Simulation summary

Calculations on a (100)-oriented surface of α-Nb₂C in Pnma (t_film = 5.4 Å) with PET-OMAD-S (machine-learned potential) yield an E_surf of 2.95 J/m². Calculations on a (001)-oriented surface of CoP in Pnma (t_film = 10.9 Å) with MACE-MPA-0 (machine-learned potential) yield an E_surf of 1.64 J/m². With GGA-PBE, we obtain for a (10-10)-oriented surface of Pb₆S₅Se in P-3m1 (t_film = 3.7 Å) an E_surf of 0.37 J/m². With GGA-PBEsol, we obtain for the (110) surface of zinc-blende GaBi in F-43m (9.0 Å film) an E_surf of 0.41 J/m². Calculations on a (010)-oriented surface of Ti₂N₂O in Cc (t_film = 10.2 Å) with DFT-LDA (remark: doubtful: it includes the strain energy of another functional's geometry) yield an E_surf of 1.62 J/m². Calculations on a (001)-oriented surface of face-centered cubic Zr (t_film = 11.2 Å) with DFT-LDA (remark: doubtful: it includes the strain energy of another functional's geometry) yield an E_surf of 1.64 J/m². When Zr (α (hcp), P63/mmc) is measured, the mean surface energy is 1.9 J/m². With GGA-PBE, we obtain for a (11-20)-oriented surface of theta-TaN (t_film = 10.2 Å) (remark: doubtful: it includes the strain energy of another functional's geometry) an E_surf of 3.12 J/m². With GGA-PBEsol, we obtain for the (010) surface of RbAgHfTe3 in P21/m (6.2 Å film) an E_surf of 0.46 J/m².